r2SCAN+rVV10 predicts that trigonal BaCa₂Te₃ (P-3m1, #164) has a ⟨V_Bader⟩(Ba) of 28.6 Å³, a ⟨V_Bader⟩(Ca) of 15.2 Å³ and a ⟨V_Bader⟩(Te) of 51.3 Å³.
DFT (r2SCAN) gives CaLaIr (Pnma) a CIELAB lightness of 72, a CIE 1976 a* coordinate of -5, a color parameter b* of -1 and a CIELAB chroma C* of 5.